Within HSE06 (relaxed in HSE06), F_O in a-InGaZnO4 (O site, original bond lengths 1.91 Å (Ga) and 2.14, 2.26, 2.33 Å (In)) (remark: a learned potential made the glass; not checked against measurements; one site in one model) is found to have a Fermi level, counted upwards from the conduction band minimum, at which the ion takes two electrons and parts into a neutral O vacancy and a distant ion (charge +1) of 0.99 eV.